Simulation summary

ZnO (wurtzite), Zr content 2.08% of cation sites, compensating cation vacancies 2.08% of cation sites, stress-free, one quasi-random Zn46ZrO48 cell | r2SCAN+rVV10 | mean Born effective charge of zinc at right angles to the c axis: 2.09 e | Z*_33(Zn), mean, with axis 3 along c: 2.13 e | mean Born effective charge of zirconium at right angles to the c axis: 4.17 e | Z*_33(Zr), mean, with axis 3 along c: 5.07 e | mean Born effective charge of oxygen at right angles to the c axis: -2.09 e | Z*_33(O), mean, with axis 3 along c: -2.15 e